Compound & Space group & Method & Remark & Energy of mixing from Cu3NiTe4 and Cu3NiSe4 in the P-43m structure [meV/atom] \\
\hline
Cu$_3$NiTe$_2$Se$_2$ & Cmm2 & revTPSS & doubtful: it includes the strain energy of another functional's geometry & -7.543 \\